DFT results

monoclinic titanium niobate by r²SCAN → formation enthalpy -3.00 eV/atom
InGa2Se3 (space group C2/m) by r2SCAN+rVV10 → formation enthalpy -0.65 eV/atom
YTe2 (space group P4/nmm) by GGA-PBEsol → formation enthalpy -1.22 eV/atom
orthorhombic SrCaSi (space group No. 62) by HSE → formation enthalpy -0.48 eV/atom
orthorhombic LiBaSb (space group No. 62) by r2SCAN+rVV10 → formation enthalpy -1.14 eV/atom
orthorhombic RaNbO3F (space group No. 36) by r²SCAN → formation enthalpy -3.27 eV/atom
PdPt (space group P63/mmc) by r²SCAN → formation enthalpy -0.03 eV/atom
monoclinic CaAcN3 (space group No. 8) by GGA-PBEsol → formation enthalpy -0.86 eV/atom
tetragonal BaRuRhB2 (space group No. 119) by r²SCAN → formation enthalpy -0.48 eV/atom
orthorhombic MgSnSeBr2 (space group No. 63) by r2SCAN+rVV10 → formation enthalpy -1.18 eV/atom
MgIn2Se4 (space group P-1) by r2SCAN+rVV10 → formation enthalpy -0.92 eV/atom
cubic PdAg3 (space group No. 221) by r²SCAN → formation enthalpy -0.07 eV/atom
GaAlO3 (space group R3c) by r²SCAN → formation enthalpy -2.68 eV/atom
triclinic Rb2Au2Cl5 (space group No. 2) by rev-vdW-DF2 → formation enthalpy -1.14 eV/atom
tetragonal BaTaOsP2 (space group No. 119) by r²SCAN → formation enthalpy -0.83 eV/atom
rhombohedral Zn2In(BO3)Cl2 (space group No. 155) by r²SCAN → formation enthalpy -1.74 eV/atom
VO(OH) (space group Pc) by r2SCAN+D4 → formation enthalpy -2.09 eV/atom
monoclinic V5Mo7P4 (space group No. 5) by r²SCAN → formation enthalpy -0.51 eV/atom
tetragonal Zr11Ga5 (space group No. 97) by GGA-PBE → formation enthalpy -0.36 eV/atom
rhombohedral dimercury diiodide (HgI) (space group No. 166) by HSE06+D3 → formation enthalpy -0.22 eV/atom; vs experiment: Hg2I2 (I4/mmm): formation enthalpy = -121.34 kJ/mol (298 K)
monoclinic Zn2(Se2O4)(SeO3) (space group No. 8) by r2SCAN+rVV10 → formation enthalpy -1.02 eV/atom
orthorhombic lithium cyanide (LiCN) (space group No. 59) by r²SCAN → formation enthalpy -0.28 eV/atom; vs experiment: LiCN (Pnma): formation enthalpy = -121 kJ/mol
rhombohedral Bi2TeCl (space group No. 166) by r2SCAN+rVV10 → formation enthalpy -0.52 eV/atom
Zr2Nb5 (space group I4/mmm) by GGA-PBEsol → formation enthalpy 0.03 eV/atom
trigonal SrGaSbO (space group No. 156) by r²SCAN → formation enthalpy -1.62 eV/atom
monoclinic RhTeCl (space group No. 12) by r2SCAN+rVV10 → formation enthalpy -0.71 eV/atom
cubic LiMgAgSn (space group No. 216) by r²SCAN → formation enthalpy -0.25 eV/atom
tetragonal Sc2BeC2 (space group No. 139) by r2SCAN+rVV10 → formation enthalpy -0.51 eV/atom
Cr2Be3B (space group P63/mmc) by GGA-PBEsol → formation enthalpy -0.30 eV/atom
monoclinic AgAsS2 (space group No. 9) by r2SCAN+rVV10 → formation enthalpy -0.16 eV/atom
tetragonal SrPt2Si2 (space group No. 139) by GGA-PBEsol → formation enthalpy -0.90 eV/atom
CsTaB6O12 (space group R-3) by r2SCAN+rVV10 → formation enthalpy -2.70 eV/atom